Simulation summary

HSE06 predicts that TiV8Mo3 in P3m1 has a density of states within about 0.4 eV of the Fermi level of 0.447 states/eV per atom.

HSE06 gives Pb4SnSe2Te3 (010) in C2/m, no. 12 (4.4 Å slab) an electron affinity of 3.3 eV.

PBEsol predicts that a (10-10) slab of Mg-Y-Pd-Au compound Mg3Y3Pd2Au (thickness ≈ 13 Å, indices referred to the ordered cell, Sc substituted for the outermost Y) has a work function of 3.4 eV.

PET-OMat-S (machine-learned potential) gives CsReCl6 in R-3 a formation energy of -1.2 eV/atom.

WC predicts that the (110) surface of Ti2Ag5 in I4/mmm (10.2 Å film) has a calculated band gap of 0.0 eV.

HSE06 gives the cesium gadolinium sulfide CsGdS2 in P63/mmc, no. 194 a calculated widest gap near the Fermi level of 2.907 eV, a calculated gap between filled and empty levels of 2.907 eV and a largest spin moment on one atom of 7.019 μB.

PBEsol gives the (001) surface of BaNiGe in Cmce (11.6 Å film) a density of states within about 0.2 eV of the Fermi level of 0.990 states/eV per atom.

LDA gives As substituting for S in Li6S2Se in C2/m (1 in 8) (remark: doubtful: it includes the strain energy of another functional's geometry) a substitution energy of 3.7 eV.

MVS gives a neutral Nb interstitial in Rb3NbSe3Te in R3m (32-atom cell) a net spin moment of the cell of 1 μB and a largest spin moment on one atom of 1.097 μB.

r2SCAN gives the Nb_V defect (site 2 of 3) in V-Pd compound V5Pd in C2/m, no. 12 (1-in-20 replacement) a lattice constant a of 4.394 Å, a lattice constant b of 12.34 Å, a lattice constant c of 3.021 Å, a mean distance from the doped site to its 14 nearest neighbours of 2.813 Å and a change in volume per atom of 1.665 %.

r2SCAN gives the (10-10) facet of magnesium rhodium aluminum silicide Mg3RhAl3Si2 in P-62m, no. 189 (5.8 Å slab) a density of states within about 0.2 eV of the Fermi level of 0.497 states/eV per atom.

GAM gives the Pt_Cu defect in Sc-Ag-Cu compound Sc4AgCu in P4/mmm, no. 123 (1-in-4 replacement) a density of states within about 0.4 eV of the Fermi level of 1.462 states/eV per atom, a net spin moment of the cell of 0.022 μB and a largest spin moment on one atom of 0.010 μB.

TM predicts that iron pernitride (010) in Pnnm, no. 58 (11.4 Å slab) (remark: doubtful: it includes the strain energy of another functional's geometry) has a surface energy of 1.8 J/m2.

r2SCAN predicts that the (110) facet of Ir-Rh-Ni-Al compound IrRhNi2Al4 in P4/mmm, no. 123 (10.4 Å slab) has a mean distance to the nearest neighbour of 2.480 Å, a distance between the film's outermost nuclei of 8.549 Å and a shortest distance between two atoms of 2.392 Å.

PBEsol gives the Hf-Ta-Ru compound Hf3TaRu2 in P4/mmm, no. 123 a density of states within about 0.4 eV of the Fermi level of 0.638 states/eV per atom.

r²SCAN+rVV10 predicts that the As_Se defect (site 2 of 3) in ZrMoSe3Te in P3m1, no. 156 (1-in-12 replacement) has a density of states within about 0.4 eV of the Fermi level of 0.465 states/eV per atom.